Task: estimate the HSE06 result for orthorhombic dicobalt germanide (space group Pnma) (remark: doubtful: the cells may be in different spin or electronic states, so their differences needn't come from the stated change).
Answer: magnetic moment 0.85 Bohr magnetons per atom

Q: What does PET-OMat-S+D3(BJ) (machine-learned potential) give for orthorhombic Ca2SrTe3 (space group Immm)?
A: The bulk elastic modulus is 40 GPa.

Task: estimate the r2SCAN result for tetragonal Ag18Ca9CdGa17 (space group I4mm).
Answer: unit cell dimension a 13.23 Å and unit-cell parameter c 10.63 Å

Q: What does HSE06 give for a neutral Al_{Mg} center in tetragonal Al9MgSc2 (space group P4/mmm) (48-atom cell, from the pure elements) (remark: doubtful: it includes the strain energy of another functional's geometry)?
A: The energy of formation is 0.32 eV.

Q: What does r2SCAN give for monoclinic Co4CrRh4 (space group Cm) (remark: doubtful: the run may have ended in a false, metastable or unconverged electronic or spin state)?
A: The density of states within about 0.4 eV of the Fermi energy is 1.181 states/eV per atom.

Task: estimate the HSE06 result for monoclinic ordered GaSb0.75As0.25 (space group Cm) (remark: doubtful: it includes the strain energy of another functional's geometry).
Answer: GaAs–GaSb mixing energy (P63mc endmembers as reference) 25.59 meV atom⁻¹

Q: What does HSE06 give for the (10-10) surface of FePt5 (space group P-62m) (4.1 Å film)?
A: The electron work function is 4.95 eV.

Q: What does HSE06 give for a neutral v_{Pt} center (site 2 of 3) in rhombohedral Pt3Sr (space group R-3m) (36-atom cell, Sr-rich) (remark: doubtful: it includes the strain energy of another functional's geometry)?
A: The energy of formation is -0.28 eV.

Q: What does optB88-vdW give for orthorhombic Ir2Nb3Ti3 (space group Pmm2)?
A: The density of states within about 0.4 eV of the Fermi energy is 0.916 states/eV per atom.

Task: estimate the r2SCAN result for the (100) surface plane of tetragonal Co5Ga2Mn (space group I4/mmm) (4.0 Å film).
Answer: density of states within about 0.2 eV of the Fermi energy 0.694 states/eV per atom, spin polarisation in the vicinity of the Fermi level -37.42 % and maximum local spin moment 3.991 μB

Task: estimate the r2SCAN+D3(BJ)-ATM result for the (001) surface plane of tetragonal lanthanum vanadate (space group I41/a) (14.8 Å film).
Answer: electron affinity χ 3.70 eV

Task: estimate the r2SCAN-L result for a Si_{P} center in trigonal BGaPSb (space group P3m1) (1 in 9) (remark: doubtful).
Answer: ΔE_sub 1.23 eV

Q: What does HSE06 give for an As_{Se} center (8-fold site) in tetragonal CmSe2 (space group P4/nmm) (1 in 16) (remark: doubtful)?
A: The net spin magnetization integrated over the cell is 55.16 μB.

Task: estimate the r2SCAN result for tetragonal gallium(III) sulfide (space group I41md).
Answer: unit cell dimension a 6.775 Å, unit-cell parameter c 10.63 Å, mass density 3.208 g cm⁻³, mean nearest-neighbour distance 2.249 Å and average distance d_avg from Ga to the 4 nearest atoms 2.298 Å
When Ga2S3 (Cc) is measured, the density is 3.65 g/cm³ (298 K).

Task: estimate the PBEsol result for the (11-20) surface plane of rhombohedral CsLaTe2 (space group R-3m) (7.0 Å film).
Answer: electron affinity χ 2.74 eV

Task: estimate the LDA result for the (100) surface plane of monoclinic Pd7Pt3 (space group C2/m) (6.9 Å film) (remark: doubtful: it includes the strain energy of another functional's geometry).
Answer: surface energy per unit area 2.52 J m⁻²

Q: What does r2SCAN give for hexagonal Ca3Sn (space group P63/m)?
A: The density of states within about 0.4 eV of the Fermi energy is 0.384 states/eV per atom.

Q: What does HSE06+D3(BJ) give for an ultrathin sheet of monoclinic S10TaZr4 (space group C2/m) (2 layers)?
A: The electron work function is 5.30 eV.

Task: estimate the PBEsol result for a neutral v_{Y} center (next to 3 As, 1 P and 2 Se) in rhombohedral As4PSe3Y8 (space group R-3m) (32-atom cell, from the pure elements).
Answer: energy of formation 3.80 eV

Task: estimate the r2SCAN+rVV10 result for Mn substituting for Bi in rhombohedral Bi2Te3 (space group R-3m) (1 in 14).
Answer: net spin magnetization integrated over the cell 4 μB and maximum local spin moment 4.189 μB

Q: What does optB88-vdW give for a neutral B_{i} center in hexagonal Ge3LaTi (space group P63/mmc) (30-atom cell)?
A: The density of states within about 0.4 eV of the Fermi energy is 0.427 states/eV per atom.

Task: estimate the r2SCAN result for an O_{N} center in cubic AtH4N (space group P-43m) (1 in 8).
Answer: ΔE_sub 3.91 eV

Task: estimate the HSE06 result for Au12InSi (space group R-3) (remark: doubtful: it includes the strain energy of another functional's geometry).
Answer: E_form 0.02 eV/atom

Task: estimate the PBEsol result for a Cu_{Ge} center in a sheet of AlGe2O6Ta (1 in 6).
Answer: net spin magnetization integrated over the cell 0.950 μB and maximum local spin moment 0.412 μB